| Compound | Case | Theory | Remark | Result |
|---|---|---|---|---|
| unsupported (110) nanosheet comprising 8 cationic layers of orthorhombic Pca21-Hf0.5Zr0.5O2 | polarization along c, alternating Hf/Zr cation planes, 37 Å² surface cell with 3 O added per face in a peroxo configuration | r2SCAN+rVV10 | not checked against measurements | average Bader charge per cation in cation layer 7 from the higher-E_vac surface 2.67 e; average Bader charge per cation in cation layer 8 from the higher-E_vac surface 2.61 e |
| unsupported (001) nanosheet comprising 8 cationic layers of orthorhombic Pca21-ZrO2 | pristine surfaces, polar along [001], lateral lattice parameters relaxed, initial cell areas, faces identified by the initial polarization | r2SCAN+rVV10 | not checked against measurements; the film left that phase as it relaxed, and what it became depends on the search | ⟨q_Bader⟩ of cations in cation layer 7 (numbered from the surface that P points to) 2.67 e; ⟨q_Bader⟩ of cations in cation layer 8 (numbered from the surface that P points to) 2.61 e |
| wurtzite GaN (11-20) slab model (space group P63mc, 10 cation layers, no substrate) | HF uptake: 3 per 29 Å² per face | r2SCAN+rVV10 | not checked against measurements; some molecules are loosely bound and turn easily; sensitive to the arrangement of H | average Bader charge per cation in cation layer 7 from the higher-E_vac surface 1.62 e; average Bader charge per cation in cation layer 8 from the higher-E_vac surface 1.63 e; average Bader charge per cation in cation layer 9 from the higher-E_vac surface 1.67 e; average Bader charge per cation in cation layer 10 from the higher-E_vac surface 1.80 e |
| unsupported (011) nanosheet comprising 8 cationic layers of orthorhombic Pca21-HfO2 | polar axis c, with 1 × (O²⁻ added on the positive face and O²⁻ taken off on the negative face) per 37 Å² cell | r2SCAN+rVV10 | not checked against measurements; it may have no barrier to the lower form; only metastable | ⟨q_Bader⟩ of cations in cation layer 7 (numbered from the surface that P points to) 2.64 e; ⟨q_Bader⟩ of cations in cation layer 8 (numbered from the surface that P points to) 2.58 e |